Computed values

Calculations on W3Nb2C2N3 (P3m1) with MS2 yield a density of states within about 0.4 eV of the Fermi level of 0.267 states/eV per atom.
With RPBE, we obtain for an iron atom occupying a cobalt lattice site in Al4Cu2CoIr (Cmm2) (sublattice concentration 1/4) a density of states within about 0.4 eV of the Fermi level of 0.134 states/eV per atom.
With r²SCAN, we obtain for ordered W0.5Mo0.5Si2 (Cmme) a density of states within about 0.4 eV of the Fermi level of 0.094 states/eV per atom.
Calculations on a neutral Pd-on-Pt antisite in PtPdSi2 (Pmn21) (32-atom cell) with GGA-PBE yield a density of states within about 0.4 eV of the Fermi level of 0.280 states/eV per atom.
With GGA-PBE, we obtain for Pb substituting for Al (next to 2 Al, 4 Cu and 4 Ru) in RuCuAl3 (I4mm) (1 in 15) (remark: doubtful) a density of states within about 0.4 eV of the Fermi level of 0.354 states/eV per atom.
With r²SCAN+rVV10, we obtain for a neutral vacant tin site in Sn2Au4K (I4/mcm) (periodic cell with 28 atoms) a density of states within about 0.4 eV of the Fermi level of 0.322 states/eV per atom.
Calculations on a neutral vacant tantalum site in MoWTa (I4mm) (periodic cell with 27 atoms) with DFT-LDA yield a density of states within about 0.4 eV of the Fermi level of 0.649 states/eV per atom.
With PBE+D3(BJ), we obtain for Ga substituting for Sn in Au5Sn (R32) (1 in 4) (remark: doubtful) a density of states within about 0.4 eV of the Fermi level of 0.287 states/eV per atom.